Calculated properties

With PBEsol on HSE06 geometries, we obtain for selenium at the oxygen position in monoclinic zirconium dioxide (charge +1, spin 1/2, on the O site with 3 Zr at a mean 2.09 Å, about C1 symmetry, nucleus: Zr with 6 O at 2.05 to 2.28 Å and 1 Se at 2.54 Å, 2.54 Å from the atom with the most spin) (remark: this charge is never the stable one; the isotropic part lacks core polarization) an anisotropic component (A∥ − A_iso)/2 of the ⁹¹Zr hyperfine tensor of -5.01 MHz.

Calculations on tungsten at the hafnium position next to scandium at the hafnium position in HZO [No. 7] (polar orthorhombic phase, Hf and Zr in alternate (001) planes, charge 0, spin 1/2, about C1 symmetry, nucleus: Zr with 7 O at 2.03 to 2.25 Å, 3.47 Å from the atom with the most spin) with DFT-HSE06 (remark: hardly checked against measurements for such a metal; the isotropic part lacks core polarization) yield an anisotropic component (A∥ − A_iso)/2 of the ⁹¹Zr hyperfine tensor of -0.47 MHz.

With DFT-HSE06, we obtain for zirconium at the aluminum position next to titanium at the aluminum position in 2H-aluminum nitride (charge +1, spin 1/2, about Cs symmetry, nucleus: Zr with 5 N at 2.03 to 2.87 Å, part of the defect, 3.12 Å from the atom with the most spin) (remark: hardly checked against measurements for such a metal; the isotropic part lacks core polarization) an anisotropic component (A∥ − A_iso)/2 of the ⁹¹Zr hyperfine tensor of -1.87 MHz.

With DFT-HSE06, we obtain for zirconium at the aluminum position next to lanthanum at the aluminum position in alpha-aluminum oxide (charge -1, spin 1, about C1 symmetry, nucleus: Zr with 6 O at 2.08 to 2.24 Å, part of the defect and with the most spin) (remark: hardly checked against measurements for such a metal; the orbital term is left out, and may be large; the isotropic part lacks core polarization) an anisotropic component (A∥ − A_iso)/2 of the ⁹¹Zr hyperfine tensor of -12.4 MHz.